Computed values

[DFT (r2SCAN)] YSn2O3Cl (space group P4/nmm, No. 129): formation energy = -2.24 eV/atom